DFT results

thortveitite (scandium disilicate) (C2/m) / DFT-PBEsol / ΔH$_{f}$: -3.25 eV atom⁻¹
CsKTl2O2 (Cm) / DFT-r2SCAN / ΔH$_{f}$: -1.08 eV atom⁻¹
ZnSrGeS$_{4}$ (I$\bar{4}$) / DFT (LDA) / ΔH$_{f}$: -1.12 eV atom⁻¹
Al$_{2}$InN$_{3}$ (P3m1) / DFT-HSE06 / ΔH$_{f}$: -0.87 eV atom⁻¹
RbKLiBi (P21/m) / MS0 / ΔH$_{f}$: -0.44 eV atom⁻¹
BiRbSeTe (R3m) / PET-MAD-S 1.6 (machine-learned potential) / ΔH$_{f}$: -0.82 eV atom⁻¹
TlPdMg$_{4}$ (I422) / rMS-RPBEl / ΔH$_{f}$: -0.25 eV atom⁻¹
Au$_{2}$PdLa (R3m) / optB88-vdW / ΔH$_{f}$: -0.72 eV atom⁻¹